Simulation summary

## wurtzite aluminum antimonide
DFT (PBEsol) results
elastic constant C33: 111.3 GPa
elastic constant C44: 22.91 GPa

## monoclinic AlNbO4 (C2/m)
DFT (PBEsol) results
shortest distance from Nb to its first shell of neighbours: 1.795 Å
longest distance from Nb to its first shell of neighbours: 2.294 Å

## Al₂SeS (P6̄m2)
DFT-LDA results
volume: 22 Å³ per atom

## rutile tin dioxide (P4₂/mnm), +1.6% biaxial strain in the (001) plane
DFT-LDA results
remark: without LO-TO splitting
highest zone-center phonon: 721 cm⁻¹
lab value: unstrained SnO2 (rutile, P42/mnm): highest zone-centre phonon = 782 cm⁻¹ (single crystal, B2g)

## SrCaZrTiO₆ (P4/n), -2.4% uniaxial strain along [110]
DFT (PBE) results
energy relative to the unstrained cell: 6.110 meV/atom
uniaxial stress, positive in tension: -6.241 GPa

## Li₃Te₄TaO₁₂ (P1), -1.5% biaxial strain in the (001) plane
DFT (PBE) results
longest distance from Li to its first shell of neighbours: 2.072 Å
strain normal to the (001) plane: 0.982 %

## Ta₂NbN₃ (P6̄), -1.2% biaxial strain in the (0001) plane
DFT (PBE) results
energy relative to the unstrained cell: 6.733 meV/atom
mean in-plane stress, positive in tension: -7.810 GPa

## BiSb₃Sn₄O₁₄ (R3̄m)
PW91 results
remark: doubtful: it includes the strain energy of another functional's geometry
formation energy: -1.3 eV per atom

## Ni₄SiGe₃ (Pm), -1% biaxial strain in the (001) plane
DFT (PBE) results
remark: doubtful
energy relative to the unstrained cell: 2.254 meV/atom

## CdInAlO₄ (R3m)
DFT (PBEsol) results
volume: 12 Å³ per atom

## Ti₄ZnPbC₂ (P6̄m2)
MACE-MPA-0 (machine-learned potential) results
volume: 15 Å³ per atom

## Fe₅Co₄Pd (P4/mmm), +1% biaxial strain in the (001) plane
CHGNet 0.3.0 (machine-learned potential) results
energy relative to the unstrained cell: 0.362 meV/atom
mean in-plane stress, positive in tension: 0.415 GPa

## tetradymite-type Sb2SeTe2 (R-3m), +3% biaxial strain in the (0001) plane, other dimensions held
r²SCAN+rVV10 results
energy relative to the unstrained cell: 16.52 meV/atom
mean in-plane stress, positive in tension: 2.726 GPa

## Ca₃TiCAs₂ (P6̄m2)
PW91 results
density of states within about 0.2 eV of the Fermi level: 0.557 states/eV per atom
spin polarisation near the Fermi level: 4.93 %
largest spin moment on one atom: 0.570 μB

## WHfV₂O₈ (Cmmm), spins alternating (001) planes
DFT-LDA results
volume: 11 Å³ per atom

## Ba₄HfZrTi₂O₁₂ (Amm2)
DFT (PBE) results
volume: 14 Å³ per atom